DFT-r2SCAN gives a 2D sheet of Sn₆MgZnO₈ (ε_biax = +1% in plane) (remark: doubtful) a valence band maximum below the vacuum level of 4.99 eV. DFT-HSE06 predicts that a sheet of BiSbSe3 (remark: doubtful) has a valence band maximum below the vacuum level of 5.95 eV.